Calculated properties

## Re2Fe2TiSc (Imm2, orthorhombic)
DFT (PBEsol) results
ΔEf: -0.2 eV atom⁻¹

## NiSc2Sb (Amm2, orthorhombic)
DFT-LDA results
DOS near EF (about ±0.2 eV): 0.673 states/eV per atom
average vF: 2.700 10⁵ m/s

## GaKGe (P6_3/mmc, hexagonal)
BEEF-vdW results
remark: doubtful: the smearing may have much effect on the result; without LO-TO splitting
ω_max(Γ): 215 1/cm

## PbZrBa2O6 (I4/m, tetragonal)
DFT-LDA results
remark: doubtful
reciprocal of the direction-averaged inverse hole effective mass: 1.831 m₀

## Li3PSe4 (P-43m, cubic)
DFT (r2SCAN) results
density ρ: 2.503 g/cc
average distance from each atom to its closest neighbor: 2.350 Å
unit-cell parameter a: 6.248 Å
average Se-site bond length (first coordination sphere): 2.211 Å

## GaZn2Ca3 (P4/mmm, tetragonal), biaxially strained by -1% in the (100) plane
DFT (PBEsol) results
DOS near EF (about ±0.2 eV): 0.521 states/eV per atom
strain energy Es: 1.056 meV atom⁻¹
mean in-plane stress (negative in compression): -0.669 GPa

## LaAgCdSb2 (P3m1), at 2 GPa
DD-RSH-CAM results
calculated smallest direct gap: 0.900 eV

## CsCl-type InPd
optB88-vdW results
volume: 18 A^3/atom